compound; system; theory; remark; E_ads for reactive adsorption from the gas phase (negative if exothermic) [eV]
NMe3 adsorbed on amorphous SiO2 with 4.1 OH per nm²; coverage 0.69 per nm², reacted: C3H10N (with H from the surface, unbound); HSE06-D3//r2SCAN+rVV10; "the same calculation in r2SCAN+rVV10 missed its lab check; one small patch, and a learned potential made the glass; the surface is metastable, as it has a lower form; other products may be lower"; -1.23
In(CH3)3/Mo(110) (clean surface); coverage 0.89 per nm², reacted: split into InCH3 (on Mo) and 2 × CH3 (on Mo), 2 In-C bonds opened; r2SCAN+rVV10; "this method missed its lab check; other products may be lower"; -4.39
N2O on Si0.5Ge0.5(100) whose Si–Ge dimers carry OH on Si and H on Ge, alternating sides along the row; coverage 0.82 per nm², reacted: split into N2 (unbound) and O (on Si), 1 N-O bond opened; ωB97M-V//r2SCAN+rVV10; "not checked against measurements; one random arrangement of the alloy; other products may be lower"; -5.21
NF3 on the bare In2O3(111) surface, bixbyite structure; coverage 0.56 per nm², reacted: split into NO (with O from the surface, on O) and 3 × F (on In), 3 F-N bonds opened; r2SCAN+rVV10; "not checked against measurements; other products may be lower"; -6.44
B2H6 adsorbed on bare W(110); coverage 0.88 per nm², reacted: split into BH3 (on W), BH2 (on W) and H (on W), 3 B-H bonds opened; vdW-DF2; "the same calculation in r2SCAN+rVV10 missed its lab check; other products may be lower"; -2.04
MeOH adsorbed on amorphous InGaZnO4 with 6.9 OH per nm²; coverage 0.86 per nm², reacted: split into CH3O (on Ga) and H (on O), 1 O-H bond opened; RPBE-D3//r2SCAN+rVV10; "not checked against measurements; one small patch, and a learned potential made the glass; the surface is metastable, as it has a lower form; other products may be lower"; -1.15
Sn(NMe2)4 adsorbed on Si(100)-(2×1), with one Cl on each dimer atom; coverage 0.85 per nm², reacted: split into SnC4H12N2Cl2 (with Cl2 from the surface, unbound) and 2 × C2H6N (on Si), 2 Sn-N bonds opened; RPBE-D3//r2SCAN+rVV10; "not checked against measurements; other products may be lower"; -0.14
W(CO)6 adsorbed on the clean NiAl(110) surface; coverage 1.08 per nm², reacted: split into WC5O5 (on Al and Ni) and CO (on Ni), 1 W-C bond opened; r2SCAN+rVV10; "this method missed its lab check; other products may be lower"; -1.93
Hf(NMe2)4 adsorbed on hydroxylated monoclinic HfO2(-111), with 2.3 terminal OH and 2.3 bridging OH per nm²; coverage 0.76 per nm², reacted: split into HfC6H18N3 (on Hf and O) and C2H7N (with H from the surface, unbound), 1 Hf-N bond opened; RPBE-D3//r2SCAN+rVV10; "not checked against measurements; other products may be lower"; -3.41
HBr adsorbed on amorphous Al2O3 with 7.2 OH per nm²; coverage 0.90 per nm², reacted: split into Br (unbound) and H (on O), 1 Br-H bond opened; rev-vdW-DF2//r2SCAN+rVV10; "not checked against measurements; one small patch, and a learned potential made the glass; the surface is metastable, as it has a lower form; other products may be lower"; -1.20
CO2 adsorbed on AlN(0001), with NH2 on three in four of the top Al atoms and NH3 on the rest; coverage 1.00 per nm², reacted: CH2NO2 (with NH2 from the surface, on Al); rev-vdW-DF2//r2SCAN+rVV10; "not checked against measurements; the slab has an unscreened polarization field; other products may be lower"; -0.85
NF3 adsorbed on bare Ru(0001); coverage 0.99 per nm², reacted: split into N (on Ru) and 3 × F (on Ru), 3 F-N bonds opened; rev-vdW-DF2; "the same calculation in r2SCAN+rVV10 missed its lab check; other products may be lower"; -6.56
H2 over Ir(111) partly covered by a (2×2) O adlayer of one-quarter monolayer in fcc threefold hollows; coverage 0.98 per nm², reacted: split into 2 × H (on Ir), 1 H-H bond opened; vdW-DF2; not checked against measurements; -0.11
HF adsorbed on bare Ti(0001); coverage 0.84 per nm², reacted: split into F (on Ti) and H (on Ti), 1 F-H bond opened; vdW-DF2; the same calculation in r2SCAN+rVV10 missed its lab check; -4.02
SiCl4 adsorption on clean P6_3mc ZnO(10-10); coverage 0.75 per nm², reacted: split into SiCl3 (on O and Zn) and Cl (on Zn), 1 Si-Cl bond opened; ωB97M-V//r2SCAN+rVV10; "not checked against measurements; other products may be lower"; -2.90
HF on hydroxylated m-ZrO2 (-111) with 2.3 on-top OH, 2.3 bridging OH and 2.3 co-adsorbed H2O molecules per nm²; coverage 0.75 per nm², reacted: split into F (on Zr) and H (on O), 1 F-H bond opened; ωB97M-V//r2SCAN+rVV10; "not checked against measurements; other products may be lower"; -1.74
WF6 adsorption on the pristine TiN(111) slab with Ti termination; coverage 1.08 per nm², reacted: split into WF4 (on Ti) and 2 × F (on Ti), 2 W-F bonds opened; vdW-DF2; "the same calculation in r2SCAN+rVV10 missed its lab check; other products may be lower"; -7.46
aniline adsorbed on GaN(0001), with OH on three in four of the top Ga atoms and H2O on the rest; coverage 0.95 per nm², reacted: C6H8N (with H from the surface, unbound); rev-vdW-DF2//r2SCAN+rVV10; "not checked against measurements; the slab has an unscreened polarization field; the surface is metastable, as it has a lower form; other products may be lower"; -0.86
GaMe3 adsorbed on bare θ-TaN(0001), ending in Ta; coverage 1.12 per nm², reacted: split into GaCH3 (on Ta), CH2 (on Ta), H (on Ta) and CH3 (on Ta), 2 Ga-C and 1 C-H bonds opened; r2SCAN+rVV10; "this method missed its lab check; the surface is metastable, as it has a lower form; other products may be lower"; -6.36
Ge(OMe)4 adsorbed on bare Cu(111); coverage 1.14 per nm², reacted: split into GeC3H9O3 (on Cu) and CH3O (on Cu), 1 Ge-O bond opened; vdW-DF2; "the same calculation in r2SCAN+rVV10 missed its lab check; other products may be lower"; -1.40
MoF6 adsorbed on bare β-Ga2O3(010); coverage 0.73 per nm², reacted: split into MoF4 (on Ga and O) and 2 × F (on Ga), 2 Mo-F bonds opened; rev-vdW-DF2//r2SCAN+rVV10; "not checked against measurements; the surface is metastable, as it has a lower form; other products may be lower"; -4.20
CH2 adsorbed on β-Si3N4(0001) with 6.0 NH2 and 6.0 NH per nm²; coverage 0.67 per nm², reacted: CH3 (with H from the surface, on N); rev-vdW-DF2//r2SCAN+rVV10; "not checked against measurements; other products may be lower"; -4.18
SiH3(NiPr2) on an initially clean (111) surface of CoSi2, topmost layers Si-Co-Si; coverage 0.91 per nm², reacted: split into SiC6H16N (on Co and Si) and H (on Co and Si), 1 Si-H bond opened; r2SCAN+rVV10; "not checked against measurements; other products may be lower"; -2.14
adsorption system of HCHO on hydroxylated TiO2(001) (anatase), 4.7 terminal OH nm^-2; coverage 0.78 per nm², reacted: CH3O2 (with OH from the surface, on Ti); r2SCAN+rVV10; "not checked against measurements; the real surface's reconstruction is left out; other products may be lower"; -1.13